Simulation summary

Crystal	Symmetry	System	Method	Remark	Result
Ir₃Si₅	P2₁/c	point defect Mgᵢ	r²SCAN, against HSE06's band edges	-	donor depth below E_c 0.53 eV; deepest defect level measured from the nearest band edge 0.53 eV
4H-CSi	-	point defect Ir_Si	r²SCAN, against HSE06's band edges	-	donor depth below E_c 1.22 eV; acceptor ionisation energy (E_A − E_V) 2.46 eV; deepest defect level measured from the nearest band edge 1.22 eV
O₁₀Sn₃Ti₂	Cmm2	point defect Bi_Sn	r²SCAN, against HSE06's band edges	-	donor depth below E_c 1.74 eV; acceptor ionisation energy (E_A − E_V) 1.86 eV; deepest defect level measured from the nearest band edge 1.74 eV
Bi12GeO20	I23	interstitial Al	a hydrogen-like model (on r²SCAN's band mass)	a hydrogen-like estimate	donor depth below E_c 0.01 eV
wurtzite GaN	P63mc	interstitial Al	a hydrogen-like model (on r²SCAN's band mass)	a hydrogen-like estimate	donor depth below E_c 0.03 eV
LiNb₃O₈	P2₁/c	point defect Rh_Nb	r²SCAN, against HSE06's band edges	-	donor depth below E_c 3.05 eV; acceptor ionisation energy (E_A − E_V) 1.98 eV; deepest defect level measured from the nearest band edge 2.21 eV; defect PL peak position 1.84 eV; classical capture barrier 1.46 eV
Cu₃Sb₄Sm₃	I-43d	point defect Mg_Cu	a hydrogen-like model (on r²SCAN's band mass)	a hydrogen-like estimate; 4f levels left out	donor depth below E_c 0.00 eV; deepest defect level measured from the nearest band edge 0.00 eV
Cu₃GaIn₂Se₆	C2	point defect Rh_Cu	r²SCAN, against HSE06's band edges	-	donor depth below E_c 0.31 eV; deepest defect level measured from the nearest band edge 0.31 eV; defect PL peak position 0.49 eV; classical capture barrier 0.40 eV
In₄Se₄Sn	Pa-3	point defect Kᵢ	a hydrogen-like model (on r²SCAN's band mass)	a hydrogen-like estimate	donor depth below E_c 0.01 eV
Cd2Ta2O7	Fd-3m	interstitial Zn	a hydrogen-like model (on r²SCAN's band mass)	a hydrogen-like estimate	donor depth below E_c 0.00 eV; deepest defect level measured from the nearest band edge 0.00 eV
N₅Ta₃	Cmcm	point defect Siᵢ	a hydrogen-like model (on r²SCAN's band mass)	a hydrogen-like estimate	donor depth below E_c 0.00 eV
S₂Ti	R-3m	point defect Alᵢ	a hydrogen-like model (on r²SCAN+rVV10's band mass)	a hydrogen-like estimate	donor depth below E_c 0.00 eV; deepest defect level measured from the nearest band edge 0.04 eV
Cd4BeTe5	I-4	P on Te's site	r²SCAN+rVV10, against HSE06's band edges	-	donor depth below E_c 1.97 eV
P₄SiSnZn₂	I-4	point defect Liᵢ	a hydrogen-like model (on r²SCAN's band mass)	a hydrogen-like estimate	donor depth below E_c 0.04 eV; deepest defect level measured from the nearest band edge 0.04 eV
orthorhombic Ru₂Si₃	-	point defect Nᵢ	r²SCAN, against HSE06's band edges	-	donor depth below E_c 0.54 eV; acceptor ionisation energy (E_A − E_V) 0.55 eV
Cd₂P₄SiSn	I-4	point defect Rh_Si	r²SCAN, against HSE06's band edges	-	donor depth below E_c 1.10 eV; acceptor ionisation energy (E_A − E_V) 1.18 eV; deepest defect level measured from the nearest band edge 0.86 eV
AgCdCuGeSe₄	I-4	point defect Liᵢ	a hydrogen-like model (on r²SCAN's band mass)	a hydrogen-like estimate	donor depth below E_c 0.01 eV; deepest defect level measured from the nearest band edge 0.01 eV
AlLiMgSe₃	Cc	point defect Hᵢ	r²SCAN, against HSE06's band edges	-	donor depth below E_c 1.69 eV; acceptor ionisation energy (E_A − E_V) 2.17 eV; deepest defect level measured from the nearest band edge 1.69 eV; formation energy of interstitial H⁺ with the Fermi level at the valence band maximum -0.24 eV
dolomite-type SrSn(BO3)2	R-3	interstitial Se	r²SCAN, against HSE06's band edges	-	donor depth below E_c 3.77 eV; acceptor ionisation energy (E_A − E_V) 3.71 eV; deepest defect level measured from the nearest band edge 2.06 eV
In₄O₉Sc₂	P-3c1	point defect Oᵢ	r²SCAN, against HSE06's band edges	-	donor depth below E_c 2.83 eV; acceptor ionisation energy (E_A − E_V) 2.55 eV; deepest defect level measured from the nearest band edge 1.46 eV
α-PbO2-type O₂Sn	-	point defect Ag_Sn	r²SCAN, against HSE06's band edges	-	donor depth below E_c 1.63 eV; acceptor ionisation energy (E_A − E_V) 2.03 eV; deepest defect level measured from the nearest band edge 1.51 eV
BaMgO2	P3121	interstitial H	r²SCAN, against HSE06's band edges	-	donor depth below E_c 1.70 eV; deepest defect level measured from the nearest band edge 1.70 eV; acceptor ionisation energy (E_A − E_V) 3.00 eV; defect formation energy of the +1 hydrogen interstitial at the valence band edge with respect to gaseous H₂ -1.48 eV
Nb₃O₂₄Sc₁₁	P1	point defect Sr_Sc	r²SCAN, against HSE06's band edges	-	donor depth below E_c 4.01 eV; acceptor ionisation energy (E_A − E_V) 1.04 eV; deepest defect level measured from the nearest band edge 1.04 eV
Ag3SbS4	Pmn21	Pt on Ag's site	r²SCAN, against HSE06's band edges	-	donor depth below E_c 0.61 eV; deepest defect level measured from the nearest band edge 0.58 eV; defect PL peak position 0.45 eV; classical capture barrier 0.32 eV